DFT results

Mo₃Se₄ in R3̄m by optB88-vdW => density of states within about 0.2 eV of the Fermi level 0.627 states/eV per atom
(110)-oriented CsCl-type AlRu surface, 10.5 Å film by BLYP => density of states within about 0.2 eV of the Fermi level 0.940 states/eV per atom
TaN in P-62m, (10-10) surface, 16.5 Å film by PBE => density of states within about 0.2 eV of the Fermi level 0.232 states/eV per atom
MgS (magnesium sulfide), (001)-oriented film, about 10 Å thick, with Mn for the outermost Mg by PBE => density of states within about 0.2 eV of the Fermi level 0.108 states/eV per atom, spin polarisation near the Fermi level -9.07 %, largest spin moment on one atom 4.297 μB
(100)-oriented ordered Zr₀.₅Ti₀.₅Si surface in Pmn2₁, 3.7 Å film by optB88-vdW => density of states within about 0.2 eV of the Fermi level 0.778 states/eV per atom
CrSi in P213, (001) surface, 9.1 Å film by PBEsol (remark: doubtful) => density of states within about 0.2 eV of the Fermi level 1.016 states/eV per atom
Ti in P6/mmm, (10-10) surface, 10.6 Å film by WC => density of states within about 0.2 eV of the Fermi level 1.323 states/eV per atom
(010)-oriented LaAu surface in Cmcm, 22.7 Å film by PBE => density of states within about 0.2 eV of the Fermi level 0.868 states/eV per atom
PbGe in F-43m, (110) surface, 11.4 Å film by PBE+D3(BJ) (remark: doubtful) => density of states within about 0.2 eV of the Fermi level 0.234 states/eV per atom
(101̄0)-oriented hexagonal Laves phase TiFe₂ surface, 7.9 Å film by LDA => density of states within about 0.2 eV of the Fermi level 1.369 states/eV per atom, spin polarisation near the Fermi level -17.86 %, largest spin moment on one atom 1.812 μB
1T-chromium ditelluride, 2D slab, 4 layers by r2SCAN+rVV10 => density of states within about 0.2 eV of the Fermi level 0.434 states/eV per atom, spin polarisation near the Fermi level 34.35 %, largest spin moment on one atom 3.076 μB
FePd (iron palladium) in R3̄m, (112̄0) facet, 8.2 Å film by PBE => density of states within about 0.2 eV of the Fermi level 0.872 states/eV per atom
CuTe (copper monotelluride) in Fm3̄m, (110) facet, 7.6 Å film by r²SCAN => density of states within about 0.2 eV of the Fermi level 0.614 states/eV per atom
ScTaB2 in Pmn21, (110) surface, 8.4 Å film by PBE => density of states within about 0.2 eV of the Fermi level 0.519 states/eV per atom
RuCoSi2 in P21, (100) surface, 4.6 Å film by optB88-vdW => density of states within about 0.2 eV of the Fermi level 0.932 states/eV per atom, largest spin moment on one atom 0.000 μB
B2 CoAl in Pm-3m, (110) surface, 6.0 Å film by r²SCAN => density of states within about 0.2 eV of the Fermi level 0.770 states/eV per atom